First-principles data

crystal; symmetry; theory; shear modulus [GPa]; Young's modulus [GPa]; Poisson ratio; density [g/cm³]; hydrostatic bulk modulus [GPa]; universal anisotropy index
Sn4SbTeSe2; P2/m, monoclinic; r²SCAN+rVV10; 24.0; 62.7; 0.31; 6.51; 54.3; 1.7